{"formula": "dolomite CaMgC2O6", "sg": "R-3", "case": "uniaxial strain ε = +1.5% along [0001]", "xc": "r2SCAN meta-GGA", "mean ε_trans [%]": -0.325}
{"formula": "KCdI2Br", "sg": "P4/mmm", "xc": "DFT (PBEsol)", "calculated bandgap [eV]": 0.00}